Compound; System; Functional; Remark; Gibbs free energy of the first intermediate (adduct) relative to the separated reactants at 25 °C [kJ/mol]
Ge–O bond cleavage in Ge(OH)₃-OGe(OH)₃ (a cluster model of GeO₂) by HF₂⁻ in aqueous solution; 3 extra explicit H2O, [etchant] = 1 M, associative pathway; ωB97M-V/SMD//B3LYP-D4; this method missed its lab check; -3.1